Crystal; Symmetry; Functional; E_f [eV atom⁻¹]
LiScAuSi₂; I4̄m2; DFT (r2SCAN); -0.6